Calculated properties

crystal, symmetry, system, method, remark, result
rutile SnO2, -, "W-for-Sn substitution, charge +1, spin 1/2, about D2h symmetry, nucleus: O with 1 W at 1.99 Å and 2 Sn at 2.10 to 2.11 Å, 1.99 Å from the atom with the most spin, mean of 4 alike", DFT-HSE06, sensitive to the k-mesh, isotropic hyperfine parameter a for ¹⁷O 2.58 MHz; ¹⁷O dipolar hyperfine coupling T (A∥ = a_iso + 2T) -2.94 MHz; ¹⁷O quadrupolar coupling constant C_Q 4.03 MHz; quadrupole asymmetry parameter 0.23; Voronoi atomic spin population ρ 0.032 electrons; integrated p spin density inside the atomic PAW sphere -0.007 electrons
o-HfO2, No. 29, "O vacancy complexed with a Si-for-Hf substitution, charge -3, spin 1/2, on the O site with 3 Hf at a mean 2.10 Å, about C1 symmetry, nucleus: O with 1 Si at 1.79 Å and 2 Hf at 2.08 to 2.11 Å, 1.79 Å from the atom with the most spin", DD-PBE0 on HSE06 geometries, the electron may be partly the host's own, isotropic hyperfine parameter a for ¹⁷O -25.8 MHz; ¹⁷O dipolar hyperfine coupling T (A∥ = a_iso + 2T) -3.51 MHz; ¹⁷O quadrupolar coupling constant C_Q -3.16 MHz; Voronoi atomic spin population ρ 0.025 electrons
monoclinic ZrO2, No. 14, "In-for-Zr substitution, charge +1, spin 1, about C1 symmetry, nucleus: O with 1 In at 2.08 Å and 2 Zr at 2.08 to 2.12 Å, 2.78 Å from the atom with the most spin", DFT-HSE06, "a lower, rearranged state exists", isotropic hyperfine parameter a for ¹⁷O -6.00 MHz; ¹⁷O dipolar hyperfine coupling T (A∥ = a_iso + 2T) 2.94 MHz; ¹⁷O quadrupolar coupling constant C_Q -2.80 MHz; quadrupole asymmetry parameter 0.50; Voronoi atomic spin population ρ 0.064 electrons; s contribution to the site's PAW-sphere spin magnetisation 0.002 electrons
alpha-Al2O3, R-3c, "interstitial Ag, charge 0, spin 1/2, about C3 symmetry, nucleus: O with 4 Al at 1.86 to 1.99 Å, 3.39 Å from the atom with the most spin, mean of 3 alike", PBEsol on HSE06 geometries, this charge is never the stable one, isotropic hyperfine parameter a for ¹⁷O -12.5 MHz; ¹⁷O dipolar hyperfine coupling T (A∥ = a_iso + 2T) -0.54 MHz; ¹⁷O quadrupolar coupling constant C_Q 2.26 MHz; Voronoi atomic spin population ρ 0.007 electrons